Calculated properties

Formula & Space group & Case & Theory & Remark & DOS near E$_{F}$ (about ±0.2 eV) [states/eV per atom] \\
\hline
Nb4Au3 & P6/mmm & on the lattice of Nb4Cu3 & AM05 & doubtful & 0.743 \\